DFT results

* FeLi<sub>2</sub>SbO<sub>6</sub> [No. 146]: DFT (PBE) maximum local magnetic moment 2.07 μ_B, saturation magnetic polarisation J<sub>s</sub> 0.00 T, energy by which FM order is favored over the best competing order -8 meV per magnetic atom